Calculated properties

Q: What does PET-OMat-S (machine-learned potential) give for tetragonal intermetallic NbAuAl2 (P4/mmm, no. 123)?
A: The energy of formation is -0.43 eV per atom.